First-principles data

La2YCuO6 (P2/m) was studied in DFT-HSE06 (remark: doubtful: it includes the strain energy of another functional's geometry), where its energy of mixing ΔE_mix (reference states: La3CuO6 and Y3CuO6, both in space group P2/m) equals 37.02 meV atom⁻¹.
Within PET-OMAD-S+D3(BJ) (machine-learned potential), InGaAlAs3 (Cm) is found to have a volume per atom of 23.7 Å³ per atom.
Within DFT-HSE06, InGa2P3 (P3m1) is found to have a computed bandgap energy of 1.87 eV.
Within HSEsol, Ag2HgSnS4 (I-42m) is found to have a computed direct gap E_g,dir of 0.855 eV. In experiments on Ag2HgSnS4 (wurtzite-stannite, Pmn21), the band gap is 1.32 eV.
NiAl (P213) was studied in DFT-HSE06, where its formation energy equals -0.69 eV per atom. Experiment gives NiAl (Pm-3m) a formation enthalpy of -118.4 kJ/mol.
Ti2W3 (R-3m) (+2% (0001) biaxial strain) was studied in EAM (force field), where its lowest ω_opt(Γ) (< 0 if imaginary) equals 127.2 cm^-1.
Within DFT-r2SCAN, Zr2TiGeO8 (C222) (remark: without LO-TO splitting) is found to have a highest phonon wavenumber at q = 0 (without LO–TO splitting) of 840 cm^-1.
Fr2WOCl5 (I4mm) (pressurized to 2 GPa) was studied in PET-MAD-S 1.6 (machine-learned potential), where its volume per atom equals 27.1 Å³ per atom.